Computed values

According to transition-state theory on rev-vdW-DF2//r²SCAN+rVV10, the reaction O-H* + HfCp(NMe2)3 → O-Hf(C5H5)(NMe2)2* + HNMe2 (HfCp(NMe2)3 = (cyclopentadienyl)tris(dimethylamido)hafnium) at a full inhibitor layer of HCOOH (bound by HCOOH + OH* → CHO2* + H2O; 4.1 per nm²), less one molecule per cell, on amorphous SiO2 with 4.1 OH per nm² (1.45 nm² cell, gas at 10 Pa) (remark: not checked against measurements; from a constrained structure, not a true saddle; one patch of a glass that a learned potential made; other bonds change too; the slab has a lower form; with estimated vibrations) has a log10 of the net rate per site in s⁻¹ at 150 °C, ignoring competing reactions of 4.1, a log10 of the net rate per site in s⁻¹ at 250 °C, ignoring competing reactions of 4.1 and a log10 of the net rate per site in s⁻¹ at 350 °C, ignoring competing reactions of 3.7.

According to ωB97M-V/SMD//B3LYP-D4 with 12 explicit outer waters plus a DLPNO-CCSD(T) correction found without them, the reaction of [GaF2(H2O)4]⁺ with F⁻ in water to give dissolved [GaF3(H2O)3] and H2O (remark: the same calculation in ωB97M-V/SMD missed its lab check; the method's mean absolute error on like measurements is 2.3 log units) has a log stability constant (log₁₀ K) at 25 °C of 5.1.

At the HSE06 on r²SCAN geometries level, an O atom (bonded to 2 In and 1 Ga at 1.82 to 2.18 Å) in low-density amorphous InGaZnO4 (5.24 g/cm³) (quenched, defect-free, sample ID 4) (remark: such values missed their lab check; a learned potential made the glass; the sign means little, as η is near 1) shows a NQCC C_Q for ¹⁷O of 5.17 MHz.

According to r2SCAN, a Zn atom (bonded to 4 O; 3.88 Å from the defect) at an O vacancy holding one H (charge +1; as H on metal; the missing O was bonded to 1 In and 3 Zn; nearest metals Zn at 1.9 Å, Zn at 1.9 Å, Zn at 1.9 Å, In at 2.4 Å and Zn at 3.4 Å) in amorphous multicomponent oxide with In, Ga and Zn cations in a mole ratio of 1:1:4 (remark: such values missed their lab check; a learned potential made the glass) has a ⁶⁷Zn quadrupole coupling C_Q (eQV_zz/h) of 18.4 MHz and a quadrupolar asymmetry of 0.55.